- bare m-ZrO₂(1̄11) surface, As atom (bonded to 3 H, and to Zr of the surface) of intact adsorbed AsH3, adsorbed at an areal density of 0.75/nm²: r²SCAN+rVV10 shortest bond length As-H 1.50 Å, longest bond length As-H 1.51 Å, bond length As-Zr (to the surface) 3.02 Å, height above the adsorbate-free surface's top heavy atom 1.8 Å
- Si₃H₈ adsorbed on Si-terminated NiSi₂(111) precovered with 15.6 Ni per nm², in-plane cell area 1.15 nm²: RPBE//rev-vdW-DF2 (remark: the same calculation in rev-vdW-DF2 missed its lab check on clean surfaces; an adsorbate has partly split; it may split as it lands) adsorption energy (negative if bound) -1.79 eV
- a-Ga-Zn-O (cation ratio Ga:Zn = 5:1), O atom (bonded to 2 Ga and 1 Zn; 3.24 Å from the defect) at an O vacancy (charge 0; the missing O was bonded to 2 Ga and 1 Zn; nearest metals Ga at 1.3 Å, Zn at 1.8 Å, Ga at 2.4 Å, Ga at 2.9 Å and Zn at 3.5 Å): HSE06 on r²SCAN geometries (remark: such values missed their lab check; a learned potential made the glass) quadrupole coupling C_Q of ¹⁷O 6.09 MHz
- 6-layer WS₂ film with stacking AbA BcB CaC BcB CaC BcB, lettered from the bottom, site order: bottom to top, uppercase = anion: LDA (remark: not checked against measurements) spacing between the facing atomic planes of layers 1 and 2 (from the bottom) 2.934 Å, spacing between the facing atomic planes of layers 2 and 3 (from the bottom) 2.940 Å, spacing between the facing atomic planes of layers 3 and 4 (from the bottom) 2.944 Å, spacing between the facing atomic planes of layers 4 and 5 (from the bottom) 2.942 Å, spacing between the facing atomic planes of layers 5 and 6 (from the bottom) 2.934 Å
- F2 Sr1 (space group No. 225), C1 fluorite lattice, fully relaxed shear along [100] on the (001) plane: PBEsol (remark: past the first instability in r2SCAN) true shear stress (at 28% shear strain) 8.25 GPa, true shear stress (at 31.5% shear strain) 8.86 GPa, true shear stress (at 35% shear strain) 9.29 GPa, true shear stress (at 38.5% shear strain) 9.52 GPa, true shear stress (at 42% shear strain) 9.52 GPa, true shear stress (at 45.5% shear strain) 9.34 GPa
- InSb (F-43m) at a substitutional Se doping level of 4.5×10²⁰ cm⁻³ (Sb-site dopant fraction x = 3.12%), periodically repeated neutral impurity, at the pure host's r2SCAN+rVV10 lattice constants, SOC not included: r²SCAN (remark: not checked against measurements; the Fermi level is uncertain; the doped cell's gap is inverted; the sampled k-points may miss some valleys) Fermi level above the conduction band edge 1.032 eV
- α-quartz SiO₂, Zr_Si-Oᵢ complex, charge +1, spin 1/2, about C1 symmetry, nucleus: Si with 4 O at 1.60 to 1.62 Å, 3.61 Å from the atom with the most spin: PBEsol on HSE06 geometries (remark: the isotropic part lacks core polarization) isotropic ²⁹Si hyperfine coupling a 1.04 MHz, axial ²⁹Si hyperfine coupling b (A∥ = a + 2b) -0.29 MHz
- excess Rh atom in non-crystalline Hf₂Si₂O₅N₂, q = +1, EF = Eg/2 above the VBM, average of the lowest-energy sites of all cells: PBEsol on r²SCAN geometries (remark: not checked against measurements; a learned potential made the glass) solution energy (against bulk Rh) 2.07 eV, solution energy (against a free Rh atom) -4.60 eV
- H-Ge(110) surface with each top Ge atom singly terminated, etch step (*Ge)(*GeH)2Ge(OH) + HF(g) → (*Ge)(*GeH)GeF(OH) + *GeH2 (HF breaking the Ge-Ge chain bond), simulation cell of 1.36 nm²: HSE06-D3(BJ)//r²SCAN+rVV10 (remark: its k-points omit Γ, so the gap may be too wide) theoretical gap of the thin slab with its surface states (before the step) 2.47 eV, highest occupied level of the slab (before the step, relative to vacuum) -5.30 eV, lowest unoccupied level of the slab (before the step, relative to vacuum) -2.83 eV, theoretical gap of the thin slab with its surface states (at the transition state) 2.12 eV, theoretical gap of the thin slab with its surface states (with the products adsorbed) 2.41 eV
- initially bare 4H-SiC(112̄0) after adsorption of 11.2 Cl per nm², reaction Cl(g) → Cl(surface), surface area of 1.07 nm² per cell: rev-vdW-DF2//r²SCAN+rVV10 (remark: r2SCAN+rVV10 missed its lab check on metals; a rebuilt layer, which a real surface needn't reach) mean reaction energy (from zero up to this coverage) -3.29 eV
- Ta((CH3)3CN) adsorbed on Al-terminated Al3Ta(110) precovered with 17.2 Al per nm², 1.4 nm² cell: optB88-vdW//rev-vdW-DF2 (remark: the same calculation in rev-vdW-DF2 missed its lab check on clean surfaces; the surface itself rearranges; the layer rearranges into a higher form than its reference, and a lower one may exist; an adsorbed state may be short-lived) formation energy (against Ta(s), CH4(g), NH3(g) and H2(g)) 2.59 eV, change in adsorption energy from the clean surface (positive if weaker) -0.24 eV
- gas-phase abstraction Rh(C2H4)2(acac) + F → Rh(CH3C(O)CHC(CH2)O)(C2H4)2 + HF, acac: acetylacetonate: r²SCAN-D4//ωB97X-D3(BJ) (remark: the same calculation in ωB97M-V missed its lab check on activation energies) activation enthalpy at 298 K (from separated reactants, doublet path) -147.4 kJ/mol
- gas-phase dissociative ionization e⁻ + Cr(CO)5(SMe2) → Cr(CO)4(SMe2)⁺ + CO + 2 e⁻: ωB97M-V//ωB97X-D3(BJ) (remark: not checked against measurements; far from the other functionals; the double hybrid and the other functionals disagree; a ground state's spin is unsure) thermochemical threshold energy at 0 K 8.09 eV
- single Fe adatom at a close-packed step on the Ag(100) surface: transition-state theory on PBEsol with r²SCAN+rVV10's prefactor (remark: the same calculation in r2SCAN+rVV10 missed its lab check on barriers; the adatom is metastable, as it's lower once it enters or rearranges the surface; the prefactor is assumed, and may be tenfold off) rate per path of descending the step by exchange (25 °C) 2.6e+07 s⁻¹, rate per path of descending the step by exchange (100 °C) 2.8e+08 s⁻¹, rate per path of descending the step by exchange (250 °C) 4.3e+09 s⁻¹, rate per path of descending the step by exchange (400 °C) 2e+10 s⁻¹
- protolysis reaction AlH(CH₃)₂(g) + CH₃CH(CH₃)OH(g) → Al(CH₃CH(CH₃)O)(CH₃)₂(g) + H₂(g): r²SCAN-D4//ωB97X-D3(BJ) reaction enthalpy at 298 K -140.2 kJ/mol
- C1 Nb1 (space group No. 225), Mn diffusing by the vacancy mechanism, substituting for Nb, as a complex with a vacant Nb site: RPBE on r²SCAN geometries magnetic moment of Mn (at the transition state) 2.03 μB
- one oxygen atom introduced into the amorphous Ti₃₈B₂₅N₃₇ structure, averaged over structural models: r²SCAN (remark: not checked against measurements; a cell of the glass isn't fully settled; the settled glass's own saddles weren't calculated, which makes the barrier unsure; a learned potential made the glass) zero-point correction to the activation energy of permeation (from triplet O2 gas) 0.02 eV
- Si, Ge_Si-Fᵢ complex, spin magnetic moments of 1 and 0 μB in charge states 0 and -1, respectively, metastable in charge state -1: DD-r²SCAN (remark: one charge is never the lowest (negative U); it has rearranged away from the named sites; the pair isn't bound at some charges; one charge would lose its carrier to a band) mass-weighted displacement ΔQ between the charge states (0/-1) 2.34 amu^½ Å, largest displacement of an atom between the charge states (0/-1) 0.26 Å
- Ga1 N1 (space group No. 186), Na_Ga at a perfect a-type screw dislocation in the basal plane, Burgers vector 1/3⟨11-20⟩, line along ⟨11-20⟩, core structure: shuffle set, in the middle of a six-membered ring, one defect per 12.7 Å of line: r²SCAN (remark: this method missed its lab check in Si) binding energy to the dislocation (positive if they attract, charge -2) 1.57 eV, binding energy to the dislocation (positive if they attract, charge 0) 2.03 eV, binding energy to the dislocation (positive if they attract, charge -1) 1.81 eV
- amorphous SiO2 on amorphous InGaZnO4 (model 2), Si atom (bonded to 3 O at 1.63 to 1.65 Å and 1 Si at 2.37 Å; 1.4 Å from the defect's centre; 5.6 Å into the amorphous SiO2 from the interface) at an O vacancy (charge 0; 5.7 Å into the amorphous SiO2 from the interface) in a stack: HSE06 (remark: one small model of the interface) intrinsic-atomic-orbital (IAO) charge of Si (ground state) 1.41 e
- the reaction (CH3)2NNH2* → CH3N(CH2)NH2* + H* on Ir(111) precovered with 3.1 acac per nm², 1.61 nm² cell, acac: acetylacetonate: optB88-vdW//rev-vdW-DF2 (remark: the same calculation in rev-vdW-DF2 missed its lab check on clean surfaces' barriers; the layer has a lower arrangement that the search missed; the layer rearranges into a higher form than its reference, and a lower one may exist; the search may have missed a lower arrangement of the layer) activation barrier from the adsorbed reactant 1.15 eV, energy of the transition state relative to the gas-phase reactant 0.60 eV
- a free-standing (001) film of 6 cation layers cut from polar orthorhombic (Pca21) Hf0.5Zr0.5O2, polar axis c, Hf and Zr in alternate planes, at -3% biaxial strain, with 1 × (OH⁻ added on the positive face and H⁺ added on the negative face) per 25 Å² cell: r²SCAN on r²SCAN+rVV10 geometries (remark: not checked against measurements; rough, as the bare film leaves this phase) energy change from the bare film (per pair of charges put on the faces, taking up H2O, negative if favorable) -0.065 eV
- As dangling bond (back-bonded to two Ga and one In) near the Al₂O₃/In₀.₅Ga₀.₅As(110) interface, 1.1 Å into the In0.5Ga0.5As from interface 2, the lower (110) face of In0.5Ga0.5As against Al2O3, total charge -1, reaction: As-H + H in a bond of the channel → bare As + H2: r²SCAN (remark: one path at one site in one model; the reactants have a lower arrangement; the products have a lower arrangement; not checked against measurements) reaction energy (final less initial state) -0.94 eV
- reaction Hf(CH3O)(MeCp)2(CH3)* + H* → Hf(CH3O)(MeCp)(CH3)* + MeCpH* on Hf/N-terminated HfN(100), MeCpH: 1-methylcyclopentadiene: RPBE//rev-vdW-DF2 (remark: this method puts whole depositions too far uphill) reaction energy (each species adsorbed separately) -0.29 eV
- adsorbate-free Pt(111), surface Pt atom (bonded to 9 Pt, and to C and Mo of the adsorbate; 0.1 Å above the adsorbate-free surface's top heavy atom; one of 2 alike) beside reacted Mo(CO)6 (split into C5MoO5 (on Pt) and CO (on Pt)), adsorbed at an areal density of 0.94/nm²: r²SCAN on r²SCAN+rVV10 geometries (remark: other products may be lower) Bader charge of Pt (ground state) -0.10 e, Bader charge of Pt (with the core hole, counting its charge) -0.04 e
- (111) surface of β-PbF₂, reaction Pb* + 2 F* + 2 HCl(g) → Pb vacancy + PbCl2(g) + 2 HF(g) at a top Pb atom (originally bonded to 7 F), surface area of 1.35 nm² per cell: ωB97M-V//r²SCAN+rVV10 (remark: r2SCAN+rVV10 missed its lab check on which materials etch; may include a rearrangement of the surface; the vacancy's form may be peculiar to r2SCAN+rVV10) overall reaction energy per atom removed 2.05 eV
- C_i near the Al₂O₃/4H-SiC(0001) interface, 3.6 Å into the 4H-SiC from interface 2, the C face, (000-1), of 4H-SiC against Al2O3, bonded to 1 C + 3 Si at charge +2, bonded to 1 C + 3 Si at charge -2: TASK (remark: one site in one model; includes a wider rearrangement of the stack; not converged with the cell's size; the same calculation in HSE06 missed its lab check) transition level above valence band of 4H-SiC (-1/-2) 1.90 eV
- amorphous hydrogenated silicon carbonitride (a-SiCN:H) containing 21 at.% hydrogen (Si₄₆N₃₂C₂₆H₂₈ model), reaction Si-H + HBr → Si-Br + H2 of one molecule with one Si-H bond, at one 1.49 Å bond picked for a low transition state, with the attacked Si bonded to H at 1.49, N at 1.81, C at 1.94 and C at 2.13 Å, and the leaving H to 1 Si: r²SCAN+rVV10 (remark: not checked against measurements; the glass is a bond-switching model; this glass's gap and easiest reactions may be those of defects) energy of the molecule beside the bond before it reacts (relative to the free gas and the empty glass) -0.53 eV
- polar orthorhombic (Pca21) HfO2 with Ho on 6.25% of the cation sites and compensating vacancies on 1.56% of the O sites, stress-free, one quasi-random Hf30Ho2O63 cell, lowest unconstrained path found for polarization reversal in 32 formula units: HSE06 on r²SCAN+rVV10 geometries (remark: 4f levels left out) theoretical band gap (at the transition state) 4.88 eV
- short-circuited TiN(111)/Hf₀.₅Zr₀.₅O₂(001)/TiN(111) capacitor with a polar Pca2_1 film and Ti-terminated electrodes, 8 cation planes thick, ordered alloy, rock-salt TiN strained to fit the film, single domain, polarization counted from cubic fluorite, with Al in place of all the outermost cations and 1/2 O removed for each outermost cation at its top interface, at the top electrode: r²SCAN+rVV10 (remark: this method missed its lab check; an interface reacted; includes any change in the interface's bonding) change in the electron barrier on polarization switching (pointing away from the electrode minus toward it) 0.96 eV, effective screening length 0.095 Å
- adsorbate-free (111) surface of CoSi₂ with Si/Co/Si as its top three atomic layers, Nb atom (in Cl3Nb; bonded to 3 Cl, and to 4 Si and 3 Co of the surface) of reacted NbCl5 (split into Cl3Nb (on Co and Si) and 2 × Cl (on Si)), adsorbed at an areal density of 0.91/nm²: r²SCAN ΔSCF on r²SCAN+rVV10 geometries (remark: its lab check passed, but had no case like this; its calibration, in a metal, may not carry over; other products may be lower; less sure for a transition metal in a compound) core-level Nb 3d5/2 binding energy (from the Fermi level, calibrated to one measured line) 203.84 eV
- adsorbed CH₃NCH₂ splitting into adsorbed CH₃N and CH₂ on θ-CuAl₂(101) (Al/Cu-terminated): r²SCAN+rVV10//rev-vdW-DF2 (remark: not checked against measurements) reaction energy (each species adsorbed separately) -0.24 eV